DFT results

| formula | space group | functional | ΔEf [eV/atom] |
|---|---|---|---|
| Cu2InIrO6 | C2/c, No. 15 | r2SCAN+U | -1.00 |
| Y3ZrP4 | Cmmm | r2SCAN meta-GGA | -1.78 |
| LaNiGe2Si | I4mm, No. 107 | r2SCAN meta-GGA | -0.64 |
| YRh2Pt3 | Cmmm, No. 65 | r2SCAN meta-GGA | -0.63 |
| YPd6In | P4/mmm | r2SCAN meta-GGA | -0.68 |
| Fe3(PO4)4 | P2_1/c, No. 14 | r2SCAN+U | -1.94 |
| α-MgPd3 | I4/mmm | r2SCAN meta-GGA | -0.47 |
| La2CuAlS5 | Cmc2_1, No. 36 | r2SCAN meta-GGA | -1.80 |